Formula  Space group  Case  Method  Remark  Result
cubic ZnTe  F-43m, #216  under (111)[11-2] shear, all other stress components relaxed  r2SCAN  -  volume change (at 21% shear strain) -1.1 %; volume change (at 24.5% shear strain) -1.5 %; volume change (at 28% shear strain) -2.0 %; volume change (at 31.5% shear strain) -2.6 %; volume change (at 35% shear strain) -3.2 %; volume change (at 38.5% shear strain) -3.8 %
an N vacancy near the interface of SiO2 on GaN(1-100)  -  3.3 Å into the GaN from interface 1, total charge +1, reaction: the N vacancy + H2 → 2 H on its cations  HSE06  one path at one site in one model; not checked against measurements  forward barrier 0.19 eV; reverse barrier 1.19 eV; reaction energy (final less initial state) -0.99 eV
wurtzite CdS  P63mc  interstitial Ag  HSE06 + a hydrogenic model with r²SCAN's band mass  a lower state may be missing; less sure for a partly filled d or f shell; this method missed its lab check  transition level above valence band (+1/0) 2.20 eV; transition level below conduction band (+1/0) 0.03 eV
alpha-Al2O3  R-3c, #167  vacancy–Y complex (V_Al–Y_Al), charge 0, spin 1/2, about C1 symmetry, nucleus: Al with 6 O at 1.82 to 2.00 Å, 1.87 Å from the atom with the most spin  DD-PBE0 on HSE06 geometries  a lower, rearranged state exists  quadrupole coupling eQVzz/h of ²⁷Al -2.72 MHz; net spin on the atom (in its Voronoi cell) -0.007 electrons
reaction Ru(chd)(CO)3* → Ru(cyclo[CH2CHCHCHCHCH])(CO)3* + H* on Ru(10-15) precovered with 11.8 H per nm²  -  1.69 nm² cell, chd: 1,3-cyclohexadiene  optB88-vdW//rev-vdW-DF2  the same calculation in rev-vdW-DF2 missed its lab check on clean surfaces' barriers; an adsorbed state may be short-lived  activation barrier from the adsorbed reactant 0.68 eV
CO adsorbed on GaN(0001), with three Cl for every four top Ga atoms  -  coverage 0.95 per nm², intact  HSE06-D3//r²SCAN+rVV10  not checked against measurements; distant slab atoms move, so it may depend on the cell's size; the slab has an unscreened polarization field  adsorption energy (negative if bound) -0.22 eV
4H-SiC  -  S–S complex (S_C–S_C), 4H polytype, C(h) and C(k) sites, q = +1, S = 1/2, symmetry ~Cs  HSE06  -  net spin on all the C atoms 0.29 electrons; net spin on all the S atoms 0.02 electrons; net spin on all the Si atoms 0.69 electrons
aqueous cleavage of the Si-Si bond of SiH(OH)-SiH2 in the ring SiH(OH)(SiH2)5 (a cluster model of amorphous silicon) by HF  -  3 additional explicit water molecules, 1 M etchant, associative mechanism  LC-ωPBE-D3(BJ)/SMD//B3LYP-D4  this method missed its lab check; the change with temperature is unreliable  log10 of the Eyring rate per bond in s⁻¹ (80 °C, 1 mol/L of etchant) -3.2
bare Si(100), with buckled dimers (p(2×2))  -  C atom (in C8H21N2Si; bonded to 3 C and N; C-C 1.52 to 1.53 Å, C-N 1.53 Å) of reacted SiH2(NHtBu)2 (split into C8H21N2Si (on Si) and H (on Si)), coverage 0.42 per nm²  r²SCAN ΔSCF on r²SCAN+rVV10 geometries  not checked against measurements; other products may be lower  core-level C 1s binding-energy shift (relative to C bonded to N and 3 C in gaseous SiH2(NHtBu)2) 0.20 eV; initial-state part of the C 1s shift (relative to C bonded to N and 3 C in gaseous SiH2(NHtBu)2) 1.77 eV; final-state (screening) part of the C 1s shift (relative to C bonded to N and 3 C in gaseous SiH2(NHtBu)2) -1.57 eV
amorphous Ga-Zn oxide (Ga:Zn = 5:1)  -  Ga atom (neighbours O at 1.85, 1.87 and 1.92 Å; H at 1.60 Å; nearest metal Ga at 2.80 Å; 1.6 Å from the defect) at an O vacancy holding one H (charge -1; as H on metal; the missing O was bonded to 3 Ga; nearest metals Ga at 1.5 Å, Ga at 1.5 Å, Ga at 1.8 Å, Ga at 3.3 Å and Ga at 3.5 Å)  r2SCAN  not checked against measurements; a learned potential made the glass; metals trap two of the electrons; without the cell's charged background, about 0.2 eV higher per unit of positive charge; with the core hole its sign may differ  initial-state Ga 1s binding-energy shift (relative to its element's mean in the defect-free film) 0.05 eV; initial-state Ga 1s binding-energy shift (relative to the same atom without the defect) -0.03 eV
a-Al2O3/a-InGa3Zn2O8 stack  -  Zn atom (bonded to 4 O at 1.89 to 2.02 Å; 2.6 Å from the defect's centre; 5.6 Å into the amorphous InGa3Zn2O8 from the interface) at an O vacancy (charge +2; 6.5 Å into the amorphous InGa3Zn2O8 from the interface) in a stack  PBEsol ΔSCF on HSE06 geometries  atoms' shifts narrowly missed their lab check; one small model of the interface; includes a wider rearrangement of the stack; atoms move off their sites  core-level Zn 2p binding-energy shift (relative to the same atom without the defect) 0.72 eV; initial-state part of the Zn 2p shift (relative to the same atom without the defect) 0.89 eV; final-state (screening) part of the Zn 2p shift (relative to the same atom without the defect) -0.17 eV
amorphous indium gallium zinc oxide with an atomic ratio of In:Ga:Zn = 3:1:1  -  O atom (bonded to 1 In, 1 Ga and 1 Zn; 3.89 Å from the defect) at interstitial H (charge -1; as H on metal; nearest metals Ga at 1.8 Å, In at 1.9 Å, Zn at 3.0 Å, In at 3.4 Å and In at 3.4 Å)  LAK on r²SCAN geometries  such values missed their lab check; a learned potential made the glass; usually not the lowest form at this charge  quadrupole coupling C_Q of ¹⁷O 4.96 MHz
cubic diamond (C)  -  substitutional W, q = +2, with off-site relaxation of the tungsten atom  HSE06  from a small supercell, whose images affect the defect strongly  distance from W to C (the 3 nearest C among the neighbors of W and of its starting site) 1.81 Å; stretching force constant between W and C (the 3 nearest C among the neighbors of W and of its starting site) 42.8 eV/Å²; distance from W to C (the 4th nearest C among the neighbors of W and of its starting site) 2.08 Å; stretching force constant between W and C (the 4th nearest C among the neighbors of W and of its starting site) 12.9 eV/Å²
gaseous tetrafluoroethylene (C2F4)  -  C atom (bonded to 2 F and C; one of 2 alike), one molecule in free space  CCSD(T) with a fixed core hole on r²SCAN+rVV10 geometries  -  core-level C 1s binding-energy shift (relative to C bonded to 4 H in gaseous CH4) 5.60 eV
O-covered Mo(110) (0.50 ML, threefold sites, 2×1)  -  surface Mo atom (bonded to O and 10 Mo, and to O of the adsorbate; 1.0 Å below the adsorbate-free surface's top heavy atom) beside reacted Hf(OtBu)4 (split into C12H27HfO3 (on O) and C4H9O (on Mo)), areal coverage of 0.55 per square nanometer  r²SCAN+rVV10  other products may be lower  bond length Mo-O 2.19 Å; shortest bond length Mo-Mo 2.57 Å; longest bond length Mo-Mo 3.26 Å; bond length Mo-O (to the adsorbate) 2.09 Å
amorphous indium gallium zinc oxide with an atomic ratio of In:Ga:Zn = 1:4:1  -  In atom (bonded to 5 O; 3.91 Å from the defect) at an O vacancy holding one H (charge +1; as H on metal; the missing O was bonded to 3 Ga; nearest metals Ga at 1.8 Å, Ga at 2.0 Å, Ga at 2.5 Å, Ga at 3.4 Å and In at 3.6 Å)  LAK on r²SCAN geometries  such values missed their lab check, which had only other elements; a learned potential made the glass  quadrupole coupling C_Q of ¹¹⁵In 129 MHz